wurtzite ZnO with Zr on 2.08% of the cation sites and compensating vacancies on 2.08% of the cation sites (stress-free, one quasi-random Zn46ZrO48 cell) was studied in GGA-PBEsol (remark: the same calculation in r2SCAN+rVV10 missed its lab check), where its optical permittivity perpendicular to c equals 5.15 and its optical permittivity along c equals 5.19.
Within r²SCAN, wurtzite GaN with Be on 8.33% of the cation sites and Hf on 8.33% of the cation sites (stress-free, one quasi-random Ga40Be4Hf4N48 cell) (remark: the same calculation in r2SCAN+rVV10 missed its lab check) is found to have an optical permittivity perpendicular to c of 5.54 and an optical permittivity along c of 5.73.